Calculated properties

Calculations on NaF3 [R-3m] with r²SCAN yield an energy of formation of -1.5 eV per atom. Calculations on Cs₄Li₄Se₃S [Cm] with WC (remark: doubtful: it includes the strain energy of another functional's geometry) yield an energy of formation of -1.1 eV per atom.